Computed values

Formula & Case & Functional & Remark & Result \\
\hline
atomic fluorine adsorbed on the clean (111) facet of Rh & coverage of 1.01 × 10¹⁴ cm⁻² & RPBE & - & d_min(F_ads-Rh_surf) 2.28 Å \\
zinc-blende Si0.5Ge0.5 & H-P pair (H_i–P_Si), an ordered alloy, charge +1, spin 1/2, about C3v symmetry, nucleus: H with 1 P at 1.50 Å and 1 Ge at 1.85 Å, part of the defect, 1.85 Å from the atom with the most spin & r²SCAN on HSE06 geometries & this charge is never the stable one; rough, as it's sensitive to the k-mesh & isotropic component of the ¹H hyperfine tensor -49.9 MHz; ¹H dipolar hyperfine coupling T (A∥ = a_iso + 2T) 19.0 MHz \\